First-principles data

| compound | case | theory | remark | binding energy against the free atom (positive if bound) [eV] |
|---|---|---|---|---|
| isolated Au adatom on Ru(0001) | no reaction with the surface | PBEsol | the same calculation in r2SCAN+rVV10 missed its lab check | 3.68 |
| a single Rh adatom on Si(100)-(2×1), with one F on each dimer atom | including any reaction with the surface | PBEsol | the same calculation in r2SCAN+rVV10 missed its lab check; an atom lies within the surface; it reacts with the surface, and a lower structure may well be missing | 6.14 |
| a single In adatom on bare TiN(100) | unreacted with the surface | RPBE | the same calculation in r2SCAN+rVV10 missed its lab check | 1.12 |
| a single Ir adatom on bare β-Si3N4(0001) | unreacted with the surface | rev-vdW-DF2 | the same calculation in r2SCAN+rVV10 missed its lab check; the surface is metastable, as it has a lower form | 6.22 |